Computed values

wurtzite Zn0.67Mg0.33O with Sc on 8.33% of the cation sites and compensating vacancies on 4.17% of the cation sites (stress-free, one quasi-random Zn26Mg16Sc4O48 cell, uniform polarization reversal through the layered hexagonal structure) was studied in DFT-LDA, where its half the switched polarization along c equals 65.4 μC cm⁻².